Relaxed structures from a DFT study of these cases:
- N on C's site with added H near the interface of nitrided SiO2 on the polar faces of 4H-SiC
- N on C's site near the interface of nitrided SiO2 on the polar faces of 4H-SiC

They can include metastable forms and reference structures, such as a clean host or a free molecule. Learned potentials proposed many of the starting structures, and made any amorphous part.

A periodic cell (C82H3N14O62Si122, charge -1), relaxed in r2SCAN:
283
Lattice="11.0972 0 0 -0.4268 11.089 0 -0.4669 -0.38 26.8402" pbc="T T T"
C 7.984 0.703 0.543
C 2.027 2.06 0.712
C 3.288 7.29 0.7
C 0.208 7.95 0.695
C 10.131 2.938 0.801
C 6.339 6.518 0.758
N 5.003 1.379 0.926
C 1.214 5.06 0.863
N 8.377 8.783 0.883
N 5.407 9.567 0.866
N 2.448 10.251 0.936
N 10.545 10.97 0.891
N 7.095 3.61 0.969
N 4.195 4.285 0.968
N 9.25 5.824 1.005
Si 9.729 1.131 1.317
Si 5.029 7.856 1.292
Si 1.996 8.554 1.34
Si 10.042 9.294 1.303
Si 7.108 10.007 1.26
Si 1.574 0.326 1.356
Si 6.682 1.903 1.355
Si 3.755 2.592 1.369
Si 0.768 3.332 1.433
Si 8.777 4.134 1.439
Si 5.842 4.778 1.437
Si 2.944 5.512 1.431
Si 8.048 7.078 1.406
Si 4.138 10.757 1.368
Si -0.159 6.248 1.472
C 1.579 0.381 3.244
C 9.686 1.132 3.22
C 6.713 1.856 3.242
C 4.996 7.773 3.204
C 1.994 8.501 3.235
C 10.125 9.242 3.215
C 7.129 10.031 3.188
C 3.712 2.593 3.262
C 0.748 3.333 3.299
C 8.831 4.089 3.303
C 5.856 4.829 3.3
C 2.882 5.565 3.296
C -0.118 6.287 3.319
C 7.981 7.059 3.278
C 4.14 10.732 3.253
Si 8.837 10.487 3.848
Si 6.276 0.14 3.881
Si 3.287 0.869 3.896
Si 0.303 1.603 3.888
Si 8.409 2.352 3.892
Si 5.43 3.086 3.902
Si 2.455 3.83 3.914
Si 10.548 4.56 3.926
Si 7.558 5.329 3.925
Si 4.584 6.062 3.907
Si 1.592 6.788 3.911
Si 9.693 7.538 3.91
Si 6.701 8.299 3.862
Si 3.712 9.005 3.868
Si 0.724 9.742 3.88
C 6.282 0.134 5.78
C 3.289 0.869 5.799
C 0.315 1.596 5.792
C 8.417 2.345 5.786
C 5.439 3.091 5.789
C 2.454 3.829 5.802
C 10.556 4.567 5.805
C 7.563 5.321 5.806
C 4.585 6.058 5.793
C 1.593 6.787 5.798
C 9.693 7.533 5.795
C 6.702 8.277 5.77
C 3.714 9.002 5.776
C 0.735 9.744 5.788
C 8.844 10.476 5.759
Si 1.59 0.37 6.375
Si 9.696 1.111 6.396
Si 6.708 1.854 6.42
Si 3.74 2.593 6.412
Si 0.737 3.331 6.41
Si 8.84 4.079 6.41
Si 5.857 4.82 6.422
Si 2.881 5.562 6.415
Si -0.121 6.306 6.415
Si 7.984 7.047 6.419
Si 5 7.78 6.416
Si 2.006 8.508 6.426
Si 10.127 9.249 6.414
Si 7.132 9.995 6.404
Si 4.148 10.732 6.416
N 1.587 0.369 8.286
C 9.709 1.101 8.275
C 6.716 1.857 8.312
C 3.728 2.591 8.292
C 0.74 3.32 8.29
C 8.826 4.092 8.284
C 5.843 4.816 8.315
C 2.878 5.567 8.296
C -0.127 6.302 8.294
C 7.988 7.051 8.317
C 4.996 7.776 8.307
C 2 8.522 8.321
C 10.132 9.269 8.309
C 7.123 9.995 8.3
C 4.128 10.731 8.313
Si 7.997 0.62 8.937
Si 5.005 1.364 8.929
Si 2.037 2.103 8.897
Si 10.094 2.84 8.858
Si 7.133 3.591 8.936
Si 1.172 5.087 8.895
Si 9.27 5.804 8.934
Si 6.273 6.547 8.944
Si 0.295 8.017 8.94
Si 8.416 8.786 8.944
Si 5.41 9.494 8.948
Si -0.141 -0.111 8.952
Si 4.132 4.323 8.952
Si 3.291 7.293 8.957
Si 2.459 10.205 8.972
C 2.041 2.057 10.746
C 10.087 2.837 10.715
C -0.101 -0.095 10.84
C 7.99 0.633 10.836
C 4.993 1.366 10.833
C 7.137 3.599 10.835
C 1.165 5.104 10.759
C 9.271 5.803 10.84
C 6.273 6.547 10.846
C 8.415 8.78 10.842
C 4.145 4.326 10.863
C 3.278 7.271 10.866
C 0.28 8.019 10.858
C 5.415 9.487 10.851
C 2.419 10.233 10.863
Si 0.731 3.333 11.156
Si 9.707 1.147 11.44
Si 6.701 1.873 11.443
Si 8.866 4.064 11.439
Si 7.988 7.049 11.442
Si 1.59 0.393 11.517
Si 3.705 2.598 11.465
Si 5.863 4.823 11.481
Si 2.844 5.54 11.495
Si -0.12 6.277 11.489
Si 4.982 7.755 11.498
Si 1.986 8.492 11.49
Si 10.118 9.278 11.479
Si 7.121 10.001 11.461
Si 4.143 10.725 11.466
C 0.738 3.319 12.883
C 9.727 1.171 13.341
C 6.684 1.882 13.317
C 7.999 7.056 13.313
C 3.69 2.606 13.379
C 8.902 4.05 13.364
C 5.906 4.83 13.403
C 2.827 5.501 13.44
C -0.126 6.251 13.449
C 4.97 7.722 13.425
C 1.965 8.485 13.381
C 10.116 9.31 13.394
C 7.111 10.008 13.354
C 4.136 10.714 13.361
C 1.592 0.413 13.516
Si 0.358 1.834 13.917
Si 8.408 2.358 13.927
Si 2.215 3.734 13.899
Si -0.372 4.381 13.902
Si 7.663 5.329 13.933
Si 3.684 8.982 13.931
Si 8.807 10.553 13.95
Si 6.255 0.159 13.952
Si 3.336 0.886 14.02
Si 5.424 3.125 13.993
Si 9.679 7.58 13.962
Si 6.699 8.262 13.98
Si 4.554 5.964 14.06
Si 1.567 6.731 14.087
Si 0.718 9.742 14.082
C 0.734 3.302 15.206
H 6.712 8.254 15.463
O 8.39 2.192 15.572
O 7.951 5.449 15.553
O 3.489 8.941 15.561
O 8.56 10.739 15.592
N 6.304 0.408 15.702
O 3.64 0.968 15.651
O 4.556 5.685 15.709
N 9.51 7.774 15.68
N 5.378 3.104 15.76
N 0.739 9.43 15.837
N 1.632 6.796 15.875
Si 7.927 0.755 16.197
Si 5.062 1.465 16.301
H 0.717 3.281 16.295
Si 2.136 8.438 16.301
Si 8.988 6.32 16.439
Si 5.013 4.497 16.736
O 10.357 5.445 16.724
Si -0.62 8.775 16.709
Si 0.612 6.259 17.188
O 6.123 5.169 17.726
O 0.03 7.686 17.742
O 7.923 0.871 17.779
O 3.915 3.934 17.837
O 8.225 6.775 17.763
O 2.597 8.425 17.831
O 9.755 9.687 17.839
O 4.913 1.52 17.922
Si 6.875 6.349 18.529
O 1.163 5.658 18.618
O 5.955 7.676 18.695
O 0.283 0.65 18.826
Si 3.999 2.593 18.756
O 2.516 1.991 18.971
Si 10.009 10.472 19.222
Si 7.623 0.389 19.281
O 6.032 10.342 19.33
Si 2.471 8.856 19.366
O 2.078 10.425 19.384
Si 1.722 0.742 19.572
Si 5.538 8.838 19.747
O 9.005 -0.233 19.8
O 7.432 5.814 19.942
Si 0.681 6.38 20.031
O 3.949 8.78 20.005
O 7.408 1.74 20.14
O 10.138 6.221 20.119
O 1.434 7.84 20.102
O 4.625 2.813 20.222
O -0.378 9.81 20.562
Si 8.803 5.525 20.757
O 8.925 3.896 20.867
O 6.232 8.446 21.146
O 1.409 0.87 21.171
Si 7.916 2.712 21.345
O 1.184 5.654 21.394
Si 5.125 2.619 21.744
Si 0.206 10.676 21.831
O 6.545 3.389 21.907
O 5.439 1.075 22.148
O 8.571 6.142 22.222
O 7.594 10.426 22.16
O 8.65 1.836 22.496
Si 6.605 9.206 22.508
O 3.98 3.12 22.75
O 10.52 0.043 22.774
O 1.264 9.908 22.789
Si 8.965 0.328 23.008
Si 1.285 5.784 23
O 5.306 9.811 23.245
O 2.333 6.929 23.441
Si 5.28 0.242 23.531
O 1.83 4.375 23.543
Si 7.728 6.609 23.499
O 7.336 8.163 23.456
O 6.395 5.704 23.662
O -0.108 6.125 23.734
O 3.717 0.232 23.854
Si 3.18 3.662 24.038
Si 2.036 10.363 24.151
O 8.613 0.008 24.57
O 4.584 7.319 24.662
O 6.14 0.872 24.768
O 4.197 4.682 24.772
Si 5.292 5.866 24.825
O 8.633 6.532 24.812
Si 2.989 7.528 24.787
O 2.578 9.066 24.919
O 1.502 0.136 25.109
O 2.644 2.531 25.059
Si 10.123 6.049 25.105
O -0.056 2.158 25.204
O 8.272 2.365 25.342
Si 7.598 0.866 25.522
O 9.978 4.464 25.454
Si 1.42 1.653 25.684
Si 9.733 2.908 25.829
O 2.534 6.707 26.116
O -0.289 7.147 26.118
O 6.122 5.881 26.2
H 0.791 4.686 26.613

A periodic cell (C82H3N14O62Si122, net moment 1 μB), relaxed in r2SCAN:
283
Lattice="11.0972 0 0 -0.4268 11.089 0 -0.4669 -0.38 26.8402" pbc="T T T"
C 7.986 0.702 0.546
C 2.027 2.059 0.715
C 3.286 7.289 0.698
C 0.208 7.948 0.691
C 10.13 2.939 0.8
C 6.341 6.515 0.756
N 5.005 1.377 0.927
C 1.215 5.057 0.867
N 8.376 8.785 0.889
N 5.406 9.567 0.87
N 2.45 10.249 0.943
N 10.544 10.97 0.898
N 7.095 3.608 0.973
N 4.194 4.283 0.974
N 9.25 5.823 1.008
Si 9.729 1.134 1.312
Si 5.028 7.853 1.284
Si 1.994 8.552 1.336
Si 10.046 9.29 1.299
Si 7.106 10.008 1.257
Si 1.576 0.324 1.357
Si 6.682 1.902 1.353
Si 3.757 2.588 1.365
Si 0.765 3.331 1.429
Si 8.777 4.135 1.434
Si 5.843 4.777 1.437
Si 2.945 5.513 1.428
Si 8.049 7.076 1.405
Si 4.139 10.758 1.365
Si -0.158 6.248 1.468
C 1.579 0.379 3.249
C 9.686 1.133 3.219
C 6.711 1.856 3.244
C 4.994 7.772 3.201
C 1.992 8.499 3.236
C 10.127 9.24 3.216
C 7.13 10.029 3.187
C 3.712 2.591 3.264
C 0.747 3.332 3.299
C 8.832 4.088 3.302
C 5.856 4.828 3.303
C 2.883 5.564 3.296
C -0.118 6.286 3.319
C 7.981 7.057 3.279
C 4.141 10.733 3.254
Si 8.837 10.486 3.848
Si 6.277 0.14 3.88
Si 3.285 0.869 3.894
Si 0.303 1.602 3.887
Si 8.408 2.352 3.892
Si 5.428 3.088 3.9
Si 2.455 3.83 3.915
Si 10.548 4.56 3.925
Si 7.558 5.328 3.923
Si 4.584 6.062 3.905
Si 1.592 6.786 3.91
Si 9.691 7.537 3.907
Si 6.7 8.297 3.861
Si 3.712 9.005 3.866
Si 0.723 9.742 3.877
C 6.277 0.137 5.781
C 3.285 0.871 5.801
C 0.31 1.6 5.793
C 8.414 2.349 5.786
C 5.435 3.092 5.789
C 2.451 3.833 5.801
C 10.552 4.569 5.805
C 7.56 5.323 5.805
C 4.582 6.061 5.793
C 1.59 6.79 5.799
C 9.691 7.536 5.794
C 6.698 8.281 5.77
C 3.712 9.004 5.775
C 0.731 9.746 5.79
C 8.839 10.479 5.758
Si 1.586 0.372 6.375
Si 9.691 1.112 6.394
Si 6.707 1.857 6.418
Si 3.735 2.599 6.41
Si 0.736 3.336 6.408
Si 8.837 4.082 6.409
Si 5.854 4.823 6.421
Si 2.878 5.565 6.415
Si -0.124 6.306 6.413
Si 7.981 7.049 6.418
Si 4.997 7.782 6.416
Si 2.007 8.51 6.422
Si 10.12 9.253 6.411
Si 7.128 9.997 6.404
Si 4.145 10.731 6.412
N 1.585 0.369 8.281
C 9.709 1.102 8.273
C 6.714 1.859 8.309
C 3.727 2.591 8.289
C 0.74 3.32 8.288
C 8.827 4.091 8.282
C 5.844 4.817 8.312
C 2.877 5.567 8.295
C -0.129 6.303 8.291
C 7.986 7.05 8.314
C 4.994 7.778 8.307
C 1.999 8.525 8.32
C 10.132 9.269 8.305
C 7.123 9.996 8.3
C 4.125 10.733 8.31
Si -0.141 -0.112 8.949
Si 7.995 0.623 8.938
Si 5.005 1.366 8.934
Si 2.038 2.102 8.896
Si 10.092 2.84 8.862
Si 7.132 3.592 8.937
Si 1.17 5.09 8.895
Si 9.269 5.805 8.935
Si 6.272 6.547 8.945
Si 0.293 8.016 8.945
Si 8.413 8.783 8.944
Si 5.412 9.494 8.948
Si 4.135 4.326 8.952
Si 3.29 7.289 8.958
Si 2.454 10.211 8.969
C 2.04 2.055 10.742
C 10.085 2.837 10.715
C -0.1 -0.095 10.835
C 7.99 0.633 10.834
C 4.994 1.366 10.832
C 7.137 3.598 10.833
C 1.165 5.104 10.756
C 9.271 5.802 10.838
C 6.274 6.546 10.843
C 8.415 8.78 10.838
C 5.414 9.486 10.849
C 4.144 4.326 10.86
C 3.278 7.271 10.865
C 0.279 8.017 10.858
C 2.417 10.235 10.86
Si 0.729 3.334 11.155
Si 9.708 1.147 11.44
Si 6.701 1.874 11.445
Si 8.865 4.065 11.441
Si 7.989 7.048 11.443
Si 1.589 0.393 11.519
Si 3.707 2.598 11.465
Si 5.864 4.822 11.483
Si 2.844 5.539 11.496
Si -0.121 6.275 11.492
Si 4.984 7.753 11.498
Si 1.983 8.492 11.491
Si 10.118 9.277 11.479
Si 7.121 10 11.461
Si 4.143 10.728 11.466
C 0.738 3.322 12.88
C 9.728 1.17 13.338
C 6.684 1.883 13.315
C 7.999 7.058 13.309
C 7.111 10.008 13.35
C 3.689 2.608 13.375
C 8.903 4.05 13.362
C 5.905 4.831 13.4
C 2.826 5.502 13.436
C -0.127 6.252 13.448
C 4.969 7.723 13.422
C 1.967 8.487 13.376
C 10.115 9.312 13.39
C 4.136 10.713 13.357
C 1.593 0.415 13.507
Si 0.359 1.837 13.911
Si 8.407 2.358 13.931
Si 2.215 3.735 13.897
Si -0.372 4.381 13.905
Si 7.663 5.33 13.933
Si 3.684 8.983 13.934
Si 6.256 0.16 13.954
Si 3.336 0.887 14.018
Si 5.424 3.127 13.996
Si 9.678 7.582 13.964
Si 6.699 8.263 13.98
Si 8.805 10.553 13.951
Si 4.553 5.964 14.063
Si 1.568 6.732 14.09
Si 0.718 9.742 14.081
C 0.736 3.301 15.202
O 7.954 5.453 15.548
H 6.711 8.256 15.462
O 3.64 0.969 15.643
O 8.392 2.191 15.571
O 3.487 8.946 15.559
O 8.558 10.739 15.588
N 6.303 0.409 15.699
O 4.553 5.683 15.705
N 9.507 7.779 15.677
N 5.377 3.105 15.758
N 0.737 9.431 15.83
N 1.635 6.799 15.871
Si 7.926 0.754 16.202
Si 5.061 1.466 16.303
H 0.719 3.278 16.291
Si 2.136 8.441 16.304
Si 8.989 6.323 16.44
Si 5.014 4.498 16.74
O 10.361 5.448 16.71
Si -0.622 8.78 16.709
Si 0.614 6.26 17.187
O 6.128 5.173 17.72
O 0.032 7.689 17.734
O 7.92 0.869 17.781
O 3.917 3.934 17.838
O 8.228 6.775 17.763
O 2.596 8.427 17.831
O 9.757 9.693 17.836
O 4.911 1.52 17.921
Si 6.878 6.35 18.531
O 1.164 5.659 18.614
O 5.958 7.677 18.695
O 0.284 0.651 18.829
Si 3.999 2.593 18.761
O 2.516 1.992 18.972
Si 10.011 10.474 19.225
Si 7.622 0.387 19.286
O 6.03 10.341 19.332
Si 2.471 8.857 19.369
O 2.079 10.425 19.382
Si 1.724 0.743 19.576
Si 5.539 8.837 19.749
O 9.005 -0.237 19.801
O 7.436 5.811 19.941
Si 0.684 6.378 20.031
O 3.95 8.776 20.005
O 7.41 1.738 20.144
O 10.143 6.218 20.119
O 1.433 7.838 20.1
O 4.628 2.813 20.224
O -0.376 9.808 20.562
Si 8.806 5.522 20.757
O 8.929 3.894 20.87
O 6.232 8.444 21.148
O 1.414 0.867 21.176
Si 7.919 2.711 21.348
O 1.192 5.652 21.394
Si 5.129 2.618 21.746
Si 0.208 10.673 21.832
O 6.549 3.386 21.912
O 5.438 1.073 22.153
O 8.573 6.141 22.222
O 7.592 10.426 22.163
O 8.653 1.836 22.502
Si 6.605 9.204 22.508
O 10.524 0.04 22.777
O 3.984 3.12 22.755
O 1.264 9.904 22.795
Si 8.969 0.326 23.005
Si 1.293 5.781 22.998
O 5.306 9.808 23.25
O 2.346 6.922 23.444
Si 5.279 0.238 23.532
O 1.831 4.372 23.55
Si 7.729 6.61 23.496
O 7.337 8.164 23.459
O 6.395 5.706 23.664
O -0.099 6.127 23.733
O 3.717 0.228 23.865
Si 3.184 3.662 24.04
Si 2.036 10.358 24.155
O 8.62 0.009 24.572
O 4.588 7.319 24.694
O 6.138 0.868 24.775
O 4.198 4.681 24.782
Si 5.296 5.863 24.829
O 8.634 6.53 24.812
Si 2.991 7.524 24.79
O 2.573 9.06 24.929
O 1.504 0.131 25.121
O 2.648 2.533 25.068
Si 10.126 6.05 25.096
O -0.055 2.157 25.207
O 8.269 2.367 25.348
Si 7.599 0.865 25.514
O 9.983 4.467 25.461
Si 1.423 1.651 25.68
Si 9.734 2.909 25.822
O 2.525 6.704 26.12
O -0.289 7.145 26.12
O 6.132 5.864 26.206
H 0.791 4.682 26.617

A periodic cell (C82H3N14O62Si122, charge +1), relaxed in r2SCAN:
283
Lattice="11.0972 0 0 -0.4268 11.089 0 -0.4669 -0.38 26.8402" pbc="T T T"
C 7.987 0.702 0.548
C 2.026 2.058 0.718
C 3.284 7.288 0.696
C 0.207 7.947 0.688
C 10.129 2.939 0.8
C 6.341 6.514 0.755
N 5.005 1.377 0.931
C 1.215 5.056 0.869
N 8.375 8.787 0.894
N 5.405 9.568 0.873
N 2.449 10.25 0.95
N 10.544 10.971 0.905
N 7.094 3.607 0.977
N 4.192 4.282 0.98
N 9.25 5.823 1.012
Si 9.729 1.136 1.306
Si 6.682 1.901 1.349
Si 5.027 7.852 1.274
Si 1.992 8.55 1.331
Si 10.047 9.288 1.294
Si 7.104 10.009 1.252
Si 1.577 0.325 1.357
Si 3.757 2.587 1.361
Si 0.763 3.329 1.425
Si 8.777 4.134 1.429
Si 5.842 4.776 1.435
Si 2.944 5.514 1.425
Si 8.049 7.075 1.402
Si 4.139 10.758 1.361
Si -0.159 6.248 1.464
C 9.685 1.133 3.22
C 6.711 1.856 3.246
C 4.993 7.772 3.198
C 1.991 8.498 3.237
C 10.127 9.239 3.218
C 7.128 10.028 3.188
C 1.578 0.378 3.256
C 3.713 2.589 3.267
C 0.745 3.331 3.3
C 8.831 4.087 3.302
C 5.856 4.827 3.305
C 2.882 5.564 3.297
C -0.119 6.286 3.32
C 7.98 7.057 3.281
C 4.141 10.734 3.256
Si 8.836 10.486 3.843
Si 6.277 0.14 3.876
Si 3.285 0.869 3.889
Si 0.301 1.603 3.882
Si 8.407 2.353 3.887
Si 5.428 3.089 3.897
Si 2.454 3.83 3.91
Si 10.546 4.56 3.92
Si 7.557 5.328 3.92
Si 4.584 6.063 3.902
Si 1.591 6.785 3.905
Si 9.69 7.536 3.903
Si 6.699 8.297 3.856
Si 3.712 9.004 3.86
Si 0.722 9.74 3.872
C 6.274 0.138 5.783
C 3.284 0.872 5.806
C 0.305 1.602 5.796
C 8.415 2.349 5.786
C 5.433 3.091 5.791
C 2.449 3.836 5.798
C 10.55 4.567 5.804
C 7.559 5.323 5.804
C 4.581 6.063 5.794
C 1.587 6.792 5.801
C 9.69 7.537 5.795
C 6.695 8.281 5.77
C 3.712 9.003 5.774
C 0.728 9.743 5.793
C 8.835 10.479 5.756
Si 1.582 0.371 6.37
Si 9.685 1.106 6.388
Si 6.708 1.859 6.413
Si 3.73 2.607 6.405
Si 0.739 3.34 6.402
Si 8.833 4.084 6.405
Si 5.853 4.824 6.418
Si 2.878 5.566 6.412
Si -0.127 6.302 6.408
Si 7.979 7.049 6.415
Si 4.997 7.782 6.414
Si 2.013 8.51 6.415
Si 10.111 9.256 6.405
Si 7.125 9.996 6.402
Si 4.144 10.724 6.406
N 1.585 0.368 8.279
C 9.71 1.101 8.272
C 6.713 1.861 8.306
C 3.725 2.591 8.287
C 0.74 3.316 8.286
C 8.83 4.088 8.28
C 5.847 4.819 8.31
C 2.876 5.567 8.294
C -0.13 6.303 8.287
C 7.985 7.048 8.311
C 4.992 7.78 8.309
C 1.997 8.53 8.318
C 10.134 9.27 8.303
C 7.123 9.997 8.3
C 4.122 10.736 8.307
Si -0.135 -0.113 8.944
Si 7.988 0.626 8.94
Si 5.005 1.369 8.944
Si 2.041 2.098 8.896
Si 10.091 2.841 8.873
Si 7.133 3.594 8.94
Si 1.168 5.095 8.896
Si 9.268 5.804 8.937
Si 6.273 6.548 8.948
Si 8.408 8.775 8.944
Si 4.143 4.332 8.953
Si 3.292 7.283 8.961
Si 0.291 8.014 8.958
Si 5.418 9.493 8.951
Si 2.446 10.222 8.965
C 2.04 2.055 10.737
C 10.086 2.837 10.718
C -0.096 -0.094 10.828
C 7.992 0.633 10.833
C 4.996 1.367 10.834
C 7.139 3.598 10.833
C 1.166 5.104 10.754
C 9.272 5.802 10.837
C 6.275 6.546 10.842
C 8.416 8.781 10.835
C 5.413 9.486 10.848
C 4.145 4.328 10.858
C 3.279 7.272 10.865
C 0.28 8.015 10.861
C 2.417 10.238 10.854
Si 0.728 3.336 11.159
Si 9.709 1.148 11.444
Si 8.864 4.067 11.448
Si 7.99 7.048 11.446
Si 1.59 0.395 11.521
Si 6.704 1.875 11.45
Si 3.71 2.6 11.469
Si 5.866 4.823 11.488
Si 2.845 5.541 11.5
Si -0.122 6.273 11.499
Si 4.987 7.752 11.503
Si 1.982 8.492 11.494
Si 10.12 9.276 11.483
Si 7.12 10 11.464
Si 4.145 10.73 11.469
C 0.74 3.324 12.881
C 9.729 1.169 13.337
C 6.686 1.884 13.315
C 7.999 7.059 13.307
C 7.111 10.009 13.347
C 3.689 2.61 13.372
C 8.904 4.05 13.364
C 5.906 4.832 13.398
C 2.827 5.504 13.433
C -0.125 6.253 13.448
C 4.969 7.724 13.421
C 1.969 8.489 13.373
C 10.115 9.315 13.386
C 4.136 10.713 13.354
C 1.594 0.416 13.495
Si 0.36 1.839 13.91
Si 8.408 2.358 13.935
Si 2.216 3.736 13.9
Si -0.371 4.383 13.911
Si 7.665 5.332 13.936
Si 3.685 8.984 13.938
Si 6.257 0.161 13.957
Si 3.337 0.888 14.016
Si 5.426 3.129 14.001
Si 9.677 7.584 13.968
Si 6.7 8.264 13.983
Si 8.804 10.553 13.955
Si 4.554 5.963 14.067
Si 1.569 6.734 14.095
Si 0.719 9.742 14.081
C 0.738 3.298 15.203
O 7.956 5.457 15.547
H 6.71 8.258 15.463
O 3.64 0.97 15.637
O 8.393 2.188 15.572
O 3.486 8.95 15.558
O 8.556 10.739 15.587
N 6.302 0.411 15.697
O 4.552 5.681 15.703
N 9.504 7.784 15.675
N 5.376 3.106 15.757
N 0.738 9.433 15.824
N 1.638 6.802 15.868
Si 7.924 0.753 16.209
Si 5.058 1.467 16.307
H 0.722 3.273 16.292
Si 2.137 8.444 16.309
Si 8.99 6.326 16.444
Si 5.015 4.499 16.746
O 10.365 5.451 16.697
Si -0.623 8.785 16.71
Si 0.616 6.261 17.189
O 6.132 5.176 17.716
O 0.033 7.691 17.727
O 7.915 0.868 17.785
O 3.919 3.934 17.839
O 8.229 6.778 17.763
O 2.598 8.427 17.832
O 9.761 9.7 17.834
O 4.907 1.521 17.921
Si 6.879 6.352 18.536
O 1.164 5.659 18.611
O 5.958 7.677 18.697
O 0.282 0.655 18.836
Si 3.997 2.594 18.767
O 2.515 1.993 18.973
Si 10.011 10.475 19.23
Si 7.62 0.384 19.293
O 6.026 10.341 19.333
Si 2.471 8.857 19.372
O 2.077 10.425 19.378
Si 1.723 0.743 19.58
O 9.002 -0.245 19.801
Si 5.537 8.836 19.752
O 7.44 5.809 19.942
Si 0.686 6.375 20.034
O 3.948 8.775 20.008
O 7.411 1.735 20.149
O 10.146 6.214 20.12
O 1.431 7.837 20.098
O 4.629 2.812 20.227
O -0.375 9.808 20.565
Si 8.809 5.519 20.759
O 8.931 3.892 20.873
O 1.42 0.863 21.181
O 6.232 8.444 21.15
Si 7.921 2.71 21.352
O 1.199 5.649 21.394
Si 5.13 2.618 21.749
Si 0.211 10.67 21.835
O 6.55 3.385 21.916
O 5.435 1.073 22.158
O 8.575 6.139 22.224
O 7.591 10.427 22.167
O 8.654 1.836 22.508
Si 6.604 9.204 22.51
O 10.527 0.039 22.781
O 3.987 3.122 22.76
O 1.263 9.899 22.801
Si 8.972 0.326 23.004
Si 1.298 5.779 22.998
O 5.306 9.806 23.256
O 2.357 6.917 23.446
Si 5.276 0.235 23.534
Si 7.728 6.611 23.494
O 7.336 8.164 23.463
O 1.83 4.371 23.558
O 6.394 5.707 23.667
O -0.093 6.131 23.734
O 3.716 0.225 23.876
Si 3.186 3.662 24.043
Si 2.035 10.353 24.159
O 8.625 0.012 24.576
O 4.591 7.318 24.721
O 6.136 0.866 24.78
O 4.198 4.68 24.792
Si 5.298 5.86 24.832
O 8.634 6.529 24.813
Si 2.992 7.522 24.793
O 2.569 9.056 24.94
O 1.505 0.126 25.132
O 2.651 2.533 25.077
Si 10.126 6.051 25.089
O -0.055 2.156 25.211
O 8.265 2.371 25.354
Si 7.599 0.866 25.506
O 9.987 4.47 25.467
Si 1.424 1.65 25.675
Si 9.733 2.911 25.816
O 2.515 6.701 26.124
O -0.29 7.144 26.122
O 6.138 5.852 26.211
H 0.791 4.68 26.619
